Calculated properties

According to LAK with a full core hole on r²SCAN geometries, an O atom (neighbours Ga at 1.79 Å (which has 4 O), In at 2.06 Å (6 O)) in amorphous 2:3:1 indium-gallium-zinc oxide (pristine structure from quench run 2, 1 eV line broadening, absolute energy scale set by the measured peak of ZnO) (remark: such values missed their lab check; a learned potential made the glass) has an onset of the O K-edge absorption (where the cross-section reaches 0.25 Mb) of 530.97 eV, a centroid of the O K-edge absorption (over 528 to 548 eV) of 537.99 eV, a peak energy of the O K-edge absorption (1st of 3 peaks) of 533.7 eV, a peak energy of the O K-edge absorption (2nd of 3 peaks) of 539.4 eV and a peak energy of the O K-edge absorption (3rd of 3 peaks) of 546.5 eV. According to r²SCAN with a full core hole, the mean spectrum of 56 random O atoms in amorphous Ga-Zn oxide (Ga:Zn = 1:2) (defect-free, 1 eV broadening, energy scale calibrated to ZnO's measured peak) (remark: such values missed their lab check; a learned potential made the glass) has an onset of the O K-edge absorption (where the cross-section reaches 0.25 Mb) of 532.40 eV, a centroid of the O K-edge absorption (over 528 to 548 eV) of 538.67 eV and a peak energy of the O K-edge absorption (the only peak) of 534.8 eV. According to r²SCAN with a full core hole, an O atom (neighbours Ga at 1.87 Å (which has 4 O), Ga at 1.88 Å (4 O), In at 2.20 Å (5 O)) in low-density amorphous InGaZnO4 (5.24 g/cm³) (pristine structure from quench run 8, 1 eV line broadening, absolute energy scale set by the measured peak of ZnO) (remark: such values missed their lab check; a learned potential made the glass) has an onset of the O K-edge absorption (where the cross-section reaches 0.25 Mb) of 532.19 eV, a centroid of the O K-edge absorption (over 528 to 548 eV) of 538.42 eV, a peak energy of the O K-edge absorption (1st of 3 peaks) of 534.9 eV, a peak energy of the O K-edge absorption (2nd of 3 peaks) of 538.2 eV and a peak energy of the O K-edge absorption (3rd of 3 peaks) of 546.4 eV. At the r²SCAN with a full core hole level, an O atom (neighbours Ga at 1.86 Å (which has 4 O), Ga at 1.91 Å (5 O), In at 2.17 Å (5 O)) in amorphous 1:4:1 indium-gallium-zinc oxide (pristine structure from quench run 3, 1 eV line broadening, absolute energy scale set by the measured peak of ZnO) (remark: such values missed their lab check; a learned potential made the glass) shows an onset of the O K-edge absorption (where the cross-section reaches 0.25 Mb) of 532.05 eV, a centroid of the O K-edge absorption (over 528 to 548 eV) of 538.81 eV, a peak energy of the O K-edge absorption (1st of 3 peaks) of 534.7 eV, a peak energy of the O K-edge absorption (2nd of 3 peaks) of 539.6 eV and a peak energy of the O K-edge absorption (3rd of 3 peaks) of 546.0 eV.